* Co at the (10$\bar{1}$2)[1$\bar{2}$10] symmetric tilt grain boundary in hcp Ru, substitutional solute on the Ru site, 1.46 atoms nm⁻²: PBEsol + Landauer transport (remark: the same calculation in r2SCAN missed its lab check on pure metals' clean boundaries; what a magnetic solute adds depends strongly on the functional; the functionals differ on the solute's moment; may not be converged; its magnetic state is unsure) specific resistance added to the clean boundary's -0.017 fΩ m², specific resistance 0.527 fΩ m², mean electron reflection probability 47.8 %, Landauer conductance per area 0.9055 ×10¹⁵ S/m²
* B solute at the bcc Mo Σ7 (321)[$\bar{1}$11] STGB, interstitial solute, 2.69×10¹⁴ atoms/cm²: PBEsol + Landauer transport (remark: the same calculation in r2SCAN missed its lab check on pure metals' clean boundaries; the solute changed the boundary's structure; may not be converged) specific resistance added to the clean boundary's 0.068 fΩ m², specific resistance 0.807 fΩ m², mean electron reflection probability 49.8 %, Landauer conductance per area 0.6178 ×10¹⁵ S/m²
* S at the Σ9 (111)/(-1-15)[1-10] asymmetric tilt grain boundary in fcc Cu, substitutional solute on the Cu site, 3.01 atoms nm⁻²: PBEsol + Landauer transport (remark: the same calculation in r2SCAN missed its lab check on pure metals' clean boundaries; a lower structure may exist; may not be converged) specific resistance added to the clean boundary's 0.218 fΩ m², specific resistance 0.361 fΩ m², mean electron reflection probability (incident from the (111) grain) 28.3 %, mean electron reflection probability (incident from the (-1-15) grain) 29.5 %, Landauer conductance per area 0.7989 ×10¹⁵ S/m²
* Cu at the Σ3 (112)[1-10] symmetric tilt grain boundary in fcc Ir, substituting for Ir, 2.76 solute atoms per nm²: LAK + Landauer transport (remark: the same calculation in r2SCAN missed its lab check on pure metals' clean boundaries; may not be converged) specific resistance added to the clean boundary's 0.172 fΩ m², specific resistance 0.775 fΩ m², mean electron reflection probability 60.4 %, Landauer conductance per area 0.7802 ×10¹⁵ S/m²
* C at the Σ5 (210)[001] symmetric tilt grain boundary in fcc Rh, interstitial, 6.19 solute atoms per nm²: LAK + Landauer transport (remark: the same calculation in r2SCAN missed its lab check on pure metals' clean boundaries) specific resistance added to the clean boundary's 0.244 fΩ m², specific resistance 0.546 fΩ m², mean electron reflection probability 56.4 %, Landauer conductance per area 1.034 ×10¹⁵ S/m²
* Mg substituting for Al at the Σ3 (112)[1-10] symmetric tilt grain boundary in CsCl-type NiAl, 1.24 solute atoms per nm²: r²SCAN + Landauer transport (remark: this method missed its lab check on pure metals' clean boundaries; may not be converged) specific resistance added to the clean boundary's 0.010 fΩ m², specific resistance 0.300 fΩ m², mean electron reflection probability 23.9 %, Landauer conductance per area 0.7969 ×10¹⁵ S/m²
* N_i at the (131) twin boundary in TiSi$_{2}$ (C54), coverage of 2.74 solute atoms per nm², with c the longest axis and a the shortest: LAK + Landauer transport (remark: the same calculation in r2SCAN missed its lab check on pure metals' clean boundaries; may not be converged) specific resistance added to the clean boundary's 0.12 fΩ m², specific resistance 2.03 fΩ m², mean electron reflection probability 56.1 %, Landauer conductance per area 0.2760 ×10¹⁵ S/m²
* asymmetric ($\bar{5}$ $\bar{3}$ 4)/($\bar{3}$ 2 1) grain boundary (misorientation 31°) in θ-CuAl$_{2}$ decorated with C interstitials, rank 3 among 95 sites, lowest MLIP energy first, solute density 0.91 nm⁻²: PBEsol + Landauer transport (remark: the same calculation in r2SCAN missed its lab check on pure metals' clean boundaries) specific resistance added to the clean boundary's 0.081 fΩ m², specific resistance 1.01 fΩ m², mean electron reflection probability (incident from the (-5 -3 4) grain) 50.6 %, mean electron reflection probability (incident from the (-3 2 1) grain) 49.0 %, Landauer conductance per area 0.4917 ×10¹⁵ S/m²
* Σ9(221)[1$\bar{1}$0] STGB in CsCl-type RuAl with Ru substituted for Al, 3.75 solute atoms/nm²: r²SCAN + Landauer transport (remark: this method missed its lab check on pure metals' clean boundaries; may not be converged) specific resistance added to the clean boundary's 0.619 fΩ m², specific resistance 1.47 fΩ m², mean electron reflection probability 66.9 %, Landauer conductance per area 0.4557 ×10¹⁵ S/m²